Calculated properties

We ran r2SCAN on aluminum substituted for tantalum at the (10-12) twin boundary in WC-structured TaN (Ta substitutional site, 2.3 Å off the boundary plane, 1 solute/0.69 nm²) (remark: not checked against measurements) and found that its segregation energy from a substitutional site in bulk TaN (negative if bound) is 0.02 eV.